Q: What does HSE06 give for CuMgSbO4 (Imma)?
A: The calculated energy gap is 0.7 eV.

Task: estimate the an optimally tuned hybrid (PBE-based) result for W3TeS5 (Pm).
Answer: tuned amount of Fock exchange in the short range 4.9 % and WF spread Ω for the orbital used to tune the hybrid 4.21 Å²